Simulation summary

Calculations on Ti4SnN2O(11-20) in P-6m2 (6.1 Å film) with DFT-HSE06 yield a density of states within about 0.2 eV of the Fermi level of 0.380 states/eV per atom.
With DFT-r2SCAN, we obtain for Ta2RuN3(10-10) in P-62m (8.9 Å film) a mean distance to the nearest neighbour of 2.016 Å, a distance between the film's outermost nuclei of 8.136 Å and a shortest distance between two atoms of 1.942 Å.
Calculations on Ni_{Co} (site 2 of 2) in RuCo3Si8 in Fmmm (1 in 6) with DFT-r2SCAN yield a substitution energy of -0.27 eV.
Calculations on Ca_{Ti} in 1T-TiSe2 (1 in 9) with PET-OMat-S (machine-learned potential) (remark: doubtful: it includes the strain energy of another functional's geometry) yield a substitution energy of 1.01 eV.
Calculations on Cd_{Mn} in H2MnPCO6 in C2/m (1 in 4) with DFT-r2SCAN yield a net spin moment of the cell of 15 μB and a largest spin moment on one atom of 4.438 μB.
Calculations on Hf5Zr3S4 in Cm with DFT-r2SCAN (remark: doubtful: the average over energy may be far from the value at the Fermi level itself, and can even change the other way) yield a density of states within about 0.4 eV of the Fermi level of 0.450 states/eV per atom.
With r2SCAN+D3(BJ)+SOC, we obtain for AgAuPdSn in P3m1 (remark: doubtful: it includes the strain energy of another functional's geometry) an energy of formation of -0.03 eV/atom.
With DFT-r2SCAN, we obtain for SrCaGeO4 in Cmcm a mean electron mass of 0.42 m_e.
Calculations on Li2O(010) in Pnma (4.6 Å film) with DFT-PBEsol yield a surface energy of 0.85 J/m2.
With DFT (LDA), we obtain for the (100) surface of Ti6C2N in P42/mnm (9.9 Å film) (remark: doubtful: it includes the strain energy of another functional's geometry) a surface energy of 3.23 J/m2.
With HSE12s, we obtain for Cd2HgTe3(110) in Cmc2_1 (13.8 Å film) a theoretical band gap of 1.79 eV.
Calculations on Ru_{Nb} in AlB2-type NbB2 (25% Ru) with DFT-HSE06 yield a density of states within about 0.4 eV of the Fermi level of 0.235 states/eV per atom.
With r2SCAN+D3(BJ)-ATM, we obtain for CsClF2(010) in Pnnm (7.6 Å film) a theoretical band gap of 4.43 eV.
Calculations on Hf substituting for Bi in Ca2BiSbO6 in R3 (1 in 4) with DFT-r2SCAN (remark: doubtful) yield a substitution energy of -5.22 eV.
With DFT-r2SCAN, we obtain for O_{i}⁰ in Pt2BiSb in P-6m2 (32-atom cell) a largest shift of a host atom of 0.512 Å.
With DFT-PBEsol, we obtain for Na_{Al} in wurtzite AlN (1 in 24) a net spin moment of the cell of 2 μB and a largest spin moment on one atom of 0.332 μB.
Calculations on TiTaPtAl3(110) in Amm2 (8.2 Å film) with DFT-HSE06 yield a density of states within about 0.2 eV of the Fermi level of 0.420 states/eV per atom.
Calculations on beta-WB with DFT-PBEsol yield a density of states within about 0.2 eV of the Fermi level of 0.400 states/eV per atom and a mean Fermi velocity of 6.576 10⁵ m/s.
With DFT-PBEsol, we obtain for the (10-10) surface of Sc4RuZnGa2 in R-3m (6.7 Å film) a density of states within about 0.2 eV of the Fermi level of 0.723 states/eV per atom.
Calculations on Sr3Zn3Ga(001) in P-1 (14.6 Å film) with DFT-r2SCAN (remark: doubtful: the cell's symmetry or starting geometry may have kept it from a lower structure) yield a work function of 3.40 eV.
With DFT-PBEsol, we obtain for Va_{Ga}⁰ (5-fold site) in Sc3In3Ga2N8 in Cm (48-atom cell) (remark: doubtful: the moment doesn't fit the electron count, so bands are partly filled on this k-mesh) a net spin moment of the cell of 1.6 μB and a largest spin moment on one atom of 0.176 μB.
With SevenNet-l3i5 (machine-learned potential), we obtain for a vanadium dopant on an aluminum site (6-fold site) in delta-Pd2Al3 in P-3m1 (1 in 18) a substitution energy of 1.84 eV.
Calculations on Hf substituting for Bi in Ba2BiSbO6 in C2/m (1 in 4) with r2SCAN+rVV10 yield a substitution energy of -5.66 eV.
With DFT-HSE06, we obtain for Cu_{Ni} in TiNiSb in F-43m (1 in 8) a density of states within about 0.4 eV of the Fermi level of 0.661 states/eV per atom.